tetragonal Be2Hg2ZnS5 (I-4m2) by r²SCAN -> calculated VBM–CBM gap 1.4 eV
CaGeO3 perovskite (Pnma), -2.25% biaxial strain in the (100) plane by GW (G0W0 from HSE06) -> calculated direct band gap 5.548 eV